Relaxed structures from a DFT study of Si2H6 adsorbed on bare InP(110)

They can include metastable forms and reference structures, such as a clean host or a free molecule. Learned potentials proposed many of the starting structures, and made any amorphous part.

A slab (H6In30P30Si2), relaxed in r2SCAN+rVV10 with the first 24 atoms held:
68
Lattice="12.4857 0 0 0 11.7716 0 0 0 30" pbc="T T F"
P 2.082 1.655 5
P 6.243 1.657 5.001
P 10.404 1.655 5
P 2.081 7.543 5.002
P 6.243 7.545 5.001
P 10.405 7.543 5.002
In 0 0.414 5.651
In 4.163 0.413 5.651
In 8.323 0.413 5.651
In 0 6.3 5.651
In 4.162 6.301 5.651
In 8.323 6.301 5.651
In 2.083 2.927 7.23
In 6.243 2.928 7.231
In 10.403 2.927 7.23
In 2.08 8.813 7.234
In 6.243 8.815 7.232
In 10.406 8.813 7.234
P 0 4.403 7.308
P 4.162 4.407 7.311
P 8.323 4.407 7.311
P 0 10.293 7.313
P 4.161 10.292 7.313
P 8.325 10.292 7.313
In 0 0.024 9.38
In 4.161 0.023 9.381
In 8.323 0.014 9.391
P 2.081 1.519 9.393
P 6.244 1.516 9.394
P 10.402 1.516 9.394
In 4.164 5.892 9.392
In 8.323 5.887 9.396
In 12.482 5.889 9.389
P 2.079 7.385 9.389
P 6.245 7.39 9.39
P 10.402 7.388 9.39
P 0 10.298 11.438
P 4.16 10.297 11.439
P 4.161 4.405 11.476
P 8.322 4.402 11.482
P 12.484 4.405 11.475
In 2.079 8.825 11.529
In 6.238 8.821 11.538
In 10.408 8.821 11.537
P 8.323 10.293 11.469
In 2.08 2.922 11.565
In 6.239 2.917 11.567
In 10.406 2.918 11.567
In 8.322 0.408 13.14
In 4.176 6.304 13.126
In 8.323 6.31 13.125
In 12.47 6.303 13.125
In 0.004 0.366 13.166
In 4.153 0.366 13.167
P 2.079 1.649 13.78
P 6.235 1.636 13.792
P 10.409 1.636 13.791
P 2.08 7.538 13.762
P 6.244 7.559 13.781
P 10.402 7.559 13.78
H 0.352 10.335 14.62
H 3.785 10.34 14.628
Si 0.892 10.177 16.013
Si 3.238 10.199 16.02
H 0.348 8.906 16.545
H 3.8 8.947 16.578
H 0.356 11.319 16.799
H 3.749 11.362 16.79

A slab (H6In30P30Si2), relaxed in r2SCAN+rVV10 with the first 24 atoms held:
68
Lattice="12.4857 0 0 0 11.7716 0 0 0 30" pbc="T T F"
P 2.082 1.655 5
P 6.243 1.657 5.001
P 10.404 1.655 5
P 2.081 7.543 5.002
P 6.243 7.545 5.001
P 10.405 7.543 5.002
In 0 0.414 5.651
In 4.163 0.413 5.651
In 8.323 0.413 5.651
In 0 6.3 5.651
In 4.162 6.301 5.651
In 8.323 6.301 5.651
In 2.083 2.927 7.23
In 6.243 2.928 7.231
In 10.403 2.927 7.23
In 2.08 8.813 7.234
In 6.243 8.815 7.232
In 10.406 8.813 7.234
P 0 4.403 7.308
P 4.162 4.407 7.311
P 8.323 4.407 7.311
P 0 10.293 7.313
P 4.161 10.292 7.313
P 8.325 10.292 7.313
In 0 0.008 9.393
In 4.161 0.007 9.392
In 8.324 0.008 9.392
P 2.08 1.506 9.388
P 6.243 1.505 9.388
P 10.405 1.508 9.39
In 0 5.894 9.388
In 4.162 5.907 9.381
In 8.323 5.898 9.391
P 2.078 7.397 9.392
P 6.245 7.399 9.391
P 10.405 7.395 9.393
P 4.163 4.412 11.438
In 2.087 2.935 11.536
In 6.237 2.933 11.537
In 10.404 2.932 11.544
P 0.001 4.407 11.469
P 8.322 4.408 11.472
P 0.005 10.292 11.475
P 4.159 10.285 11.47
P 8.32 10.29 11.471
In 2.082 8.799 11.563
In 6.239 8.804 11.56
In 10.405 8.816 11.551
In 4.159 0.409 13.124
In 8.329 0.417 13.123
In 12.483 0.421 13.127
In 0.001 6.3 13.133
In 8.32 6.302 13.136
In 4.163 6.234 13.185
P 2.084 1.664 13.772
P 6.24 1.654 13.768
P 10.404 1.665 13.78
P 2.086 7.527 13.788
P 6.237 7.535 13.784
P 10.404 7.541 13.781
H 4.191 4.485 14.663
H 6.232 4.447 15.934
Si 4.756 4.437 16.062
H 4.236 1.304 16.504
H 4.314 5.694 16.72
Si 3.894 2.574 17.185
H 2.423 2.711 17.309
H 4.495 2.571 18.545
